Calculated properties

crystal	symmetry	system	functional	remark	result
clean Ru(0001)	-	band of the antisymmetric C-H stretch of CH3 bonded to C (4 modes per cell) at the reacting site after the step ZnEt2 → ZnEt* + Et*, 1.0 nm² cell	DFT (PBEsol)	the product may have lower forms	mean length of the stretching bonds 1.104 Å
substitutional Mn (Si site) at the (111) twin boundary of NiSi in the MnP structure	-	0.88 solute atoms per nm²	RPBE	not checked against measurements; the solute's site lies off the boundary plane	segregation energy from the same sort of site in bulk NiSi (negative if bound) (most stable site) -0.03 eV
baddeleyite (zirconia)	-	Si-H pair (Si(Zr)–H(i)), charge 0, spin 1/2, about C1 symmetry, nucleus: O with 1 Si at 1.66 Å and 2 Zr at 2.15 to 2.20 Å, 1.66 Å from the atom with the most spin	HSE06 hybrid DFT	this charge is never the stable one	isotropic ¹⁷O hyperfine coupling a -56.0 MHz; axial ¹⁷O hyperfine coupling b (A∥ = a + 2b) -13.0 MHz; quadrupole coupling eQVzz/h of ¹⁷O -2.89 MHz; field-gradient asymmetry η 0.60; net spin on the atom (in its Voronoi cell) 0.075 electrons; net s spin on the atom (in its PAW sphere) 0.007 electrons
non-crystalline Ga-Zn oxide of metal composition Ga:Zn = 1:2	-	O atom (neighbours Ga at 1.93 Å (which has 4 O), Zn at 1.95 Å (4 O), Zn at 2.00 Å (4 O), Zn at 2.11 Å (5 O); 1.43 Å from the defect) at an O vacancy (charge +2; the missing O was bonded to 1 Ga and 3 Zn; nearest metals Ga at 1.8 Å, Zn at 2.2 Å, Zn at 2.3 Å, Zn at 2.3 Å and Zn at 3.1 Å), 1 eV broadening, energy scale calibrated to ZnO's measured peak	LAK with a full core hole on r2SCAN geometries	not checked against measurements; a learned potential made the glass	peak cross-section of the O K-edge absorption (1st of 4 peaks) 1.04 Mb; peak cross-section of the O K-edge absorption (2nd of 4 peaks) 1.03 Mb; peak cross-section of the O K-edge absorption (3rd of 4 peaks) 0.87 Mb; peak cross-section of the O K-edge absorption (4th of 4 peaks) 0.45 Mb
clean m-HfO2(001)	-	surface Hf atom (bonded to 5 O, and to As of the adsorbate; 0.9 Å below the adsorbate-free surface's top heavy atom) beside intact adsorbed AsH3, coverage 0.95 per nm²	HSE06 ΔSCF on r2SCAN+rVV10 geometries	its lab check passed, but had no case like this; the surface is metastable, as it has a lower form; its calibration, in a metal, may not carry over; less sure for a transition metal in a compound	core-level Hf 4f7/2 binding energy (from the vacuum level of the adsorbate-free surface, calibrated to one measured line) 22.06 eV
HF2⁻-induced splitting of the Si–N bond of the water-solvated silicon nitride cluster SiF3-NHSiH3	-	4 further explicit waters, etchant at 1 mol/L, associative path	ωB97M-V/C-PCM//B3LYP-D4	this method missed its lab check; in ωB97M-V/SMD it lies below a neighboring minimum, so is no barrier from that side	Gibbs energy of the first transition state relative to the separated reactants (Si-F forms and H transfer, 25 °C) 28.0 kJ/mol; Gibbs energy of the second transition state relative to the separated reactants (H transfer, 25 °C) 2.1 kJ/mol; Gibbs energy of the third transition state relative to the separated reactants (Si-O forms, 25 °C) -5.7 kJ/mol
adsorbate-free α-Al2O3(0001)	-	band of the umbrella of CH3 bonded to Si (3 modes per cell) at the reacting site after the step SiMe3Cl → SiMe3* + Cl*, 1.4 nm² cell	DFT (PBEsol)	not checked against measurements; other bonds also changed, which the equation doesn't show; the product may have lower forms	infrared intensity (per cell, field normal to the surface) 24 km/mol
HfO2 (polar orthorhombic Pca2₁) doped with Ag on 6.25% of the cation sublattice and charge-balanced by vacancies on 4.69% of O sites	-	stress-free, one quasi-random Hf30Ag2O61 cell, uniform polarization reversal through the tetragonal structure	HSE06 on r2SCAN+rVV10 geometries	not checked against measurements; the tetragonal structure is no minimum here, so the path may pass by others	switching barrier 26.7 meV per formula unit
non-crystalline Ga-Zn oxide of metal composition Ga:Zn = 1:5	-	O atom (bonded to 1 Ga and 2 Zn at 1.85 to 2.05 Å), defect-free, quenched sample 4	HSE06 on r2SCAN geometries	such values missed their lab check; a learned potential made the glass	quadrupole coupling C_Q of ¹⁷O 4.28 MHz
titanium disilicide	Cmcm	Re(i) migration, axes a < c < b	r2SCAN meta-GGA	-	magnetic moment of Re (at the transition state) 0 μB; relaxation volume (at the transition state) 28.9 Å³; shortest Re-Si distance (at the transition state) 2.29 Å; shortest Re-Ti distance (at the transition state) 2.64 Å
cubic gallium phosphide	-	H in an interstitial position (H(i)), net spin 0 μB at charge +1 and 1 μB at charge 0, in a metastable form at charge +1	HSE06 hybrid DFT	one charge is never the lowest (negative U)	mass-weighted displacement ΔQ between the charge states (+1/0) 3.50 amu^½ Å; largest displacement of an atom between the charge states (+1/0) 0.39 Å
(101) face of alpha-cristobalite SiO2 carrying 4.9 hydroxyls per square nanometre as single silanols	-	C atom (in CH2Zn; bonded to 2 H and Zn) of the adsorbed product of the step O-ZnMe* + H → O-Zn(CH2)* + H2 (earlier: ZnMe2 binds at O-H and loses Me as CH4), coverage 0.61 per nm²	r2SCAN ΔSCF on r2SCAN+rVV10 geometries	not checked against measurements; the product may have lower forms; about the mean of a spin-split line	initial-state part of the C 1s shift (relative to C bonded to 3 H and Zn in gaseous ZnMe2) 1.08 eV
GaAs (110) surface, bare before adsorption, with 4.4 × 10¹⁴ O atoms/cm² adsorbed	-	1.35 nm² cell	r2SCAN+rVV10	a rebuilt layer, which a real surface needn't reach; this method missed its lab check on level shifts	shift of the vacuum level from the unmodified surface (against the potential deep in the slab) 0.05 eV
breaking of the Si-N bond in a cluster model of SiCN, SiF3-N(CH3)2, on reaction with H3PO4 in the aqueous phase	-	3 further explicit waters, etchant at 1 mol/L, associative path	LC-ωPBE-D3(BJ)/SMD//B3LYP-D4	this method missed its lab check; another path, with a much lower barrier, may be taken instead; rough, as its top isn't a saddle; ωB97M-V's Si-N barriers are far below those from measured etch rates	Gibbs energy barrier at 25 °C (largest rise from the reactants or any minimum reached first) 71.3 kJ/mol; log10 of the Eyring rate per bond in s⁻¹ (25 °C, 1 mol/L of etchant) 0.3
BH3 on Ir(111) with 21.3 preadsorbed B atoms per nm²	-	1.03 nm² cell	r2SCAN+rVV10//rev-vdW-DF2	the same calculation in rev-vdW-DF2 missed its lab check on clean surfaces; the surface itself rearranges; the layer rearranges into a higher form than its reference, and a lower one may exist; the search may have missed a lower arrangement of the layer	change in adsorption energy from the clean surface (positive if weaker) 0.66 eV
clean RuAl(110)	-	ordered monolayer of the sulfonic acid C8H18O3S (R-SO3H → RSO3* + ½ H2, R = octyl)	BEEF-vdW on rev-vdW-DF2 geometries	this kind of calculation missed its lab check; r2SCAN+rVV10's magnetism here may be an artefact	packing density with the lowest energy per molecule (out of 3.19 and 3.99) 3.99 molecules/nm²